gas-phase dissociative electron attachment e⁻ + GeEt3Cl → GeEt2Cl + C2H5⁻ by ωB97M-V//ωB97X-D3(BJ) (remark: not checked against measurements) -> 0 K thermochemical threshold energy 3.49 eV
electron-impact ion-pair formation from gas-phase SiClBr2 giving SiBr2⁺ and Cl⁻ by PBE0-D3(BJ)//ωB97X-D3(BJ) (remark: not checked against measurements) -> 0 K thermochemical threshold energy 8.59 eV
reaction OsO4(g) + e⁻ → OsO3(g) + O⁻(g) by PBE0-D3(BJ)//ωB97X-D3(BJ) (remark: not checked against measurements) -> 0 K thermochemical threshold energy 3.11 eV
reaction ZrCl(OH)(g) + e⁻ → Zr(OH)(g) + Cl⁻(g) by ωB97M-V//ωB97X-D3(BJ) (remark: not checked against measurements; a ground state's spin is unsure) -> 0 K thermochemical threshold energy 1.53 eV
the gas-phase dissociative ionization e⁻ + GeCl(NH2)2 → GeCl(NH2) + NH2⁺ + 2 e⁻ by ωB97M-V//ωB97X-D3(BJ) (remark: not checked against measurements) -> 0 K thermochemical threshold energy 12.48 eV
gas-phase ion-pair formation e⁻ + CF3COMe → CF3CO⁻ + CH3⁺ + e⁻, parent molecule: 1,1,1-trifluoroacetone by CCSD(T)//ωB97X-D3(BJ) (remark: not checked against measurements) -> 0 K thermochemical threshold energy 12.02 eV
gas-phase electron-impact dissociative ionization PtCl2 + e⁻ → Cl⁺ + PtCl + 2e⁻ by r2SCAN-D4//ωB97X-D3(BJ) (remark: not checked against measurements) -> 0 K thermochemical threshold energy 17.17 eV
the gas-phase dissociative electron attachment e⁻ + Rh(EtCp)(cod) → Rh(cod) + EtCp⁻, cod: 1,5-cyclooctadiene by r2SCAN-D4//ωB97X-D3(BJ) (remark: not checked against measurements) -> 0 K thermochemical threshold energy 2.30 eV
electron-induced dipolar dissociation of gaseous In(OAc)2 into In(OAc)⁺ and OAc⁻ by r2SCAN-D4//ωB97X-D3(BJ) (remark: not checked against measurements) -> 0 K thermochemical threshold energy 7.76 eV
gas-phase dissociative electron attachment e⁻ + Ni(vtms)(CO)2 → Ni(CO)2⁻ + SiMe3(vinyl), vtms: vinyltrimethylsilane by B2GP-PLYP-D3(BJ)//ωB97X-D3(BJ) (remark: not checked against measurements; the double hybrid and the other functionals disagree; spin-contaminated) -> 0 K thermochemical threshold energy 3.05 eV
reaction WOCl4(OH2)(g) + e⁻ → WOCl3(OH2)(g) + Cl⁻(g) by ωB97M-V//ωB97X-D3(BJ) (remark: not checked against measurements) -> 0 K thermochemical threshold energy -1.14 eV
gas-phase dissociative electron attachment e⁻ + GePhCl3 → GeCl3 + Ph⁻ by B2GP-PLYP-D3(BJ)//ωB97X-D3(BJ) (remark: not checked against measurements) -> 0 K thermochemical threshold energy 2.80 eV
reaction GeOBr2(g) + e⁻ → GeOBr(g) + Br⁻(g) by PBE0-D3(BJ)//ωB97X-D3(BJ) (remark: not checked against measurements) -> 0 K thermochemical threshold energy -0.55 eV
gas-phase electron-impact dissociative ionization NH2Cl + e⁻ → Cl⁺ + NH2 + 2e⁻ by CCSD(T)//ωB97X-D3(BJ) (remark: not checked against measurements) -> 0 K thermochemical threshold energy 15.41 eV
the gas-phase dissociative electron attachment e⁻ + CoCp(CO)(NH3) → Co(CO)(NH3) + Cp⁻ by PBE0-D3(BJ)//ωB97X-D3(BJ) (remark: not checked against measurements; the double hybrid and the other functionals disagree; a ground state's spin is unsure) -> 0 K thermochemical threshold energy 1.07 eV
dissociative ionization of gas-phase ZrCl(OH) by electron impact to give Zr(OH)⁺ + Cl + 2e⁻ by B2GP-PLYP-D3(BJ)//ωB97X-D3(BJ) (remark: not checked against measurements; a ground state's spin is unsure) -> 0 K thermochemical threshold energy 11.37 eV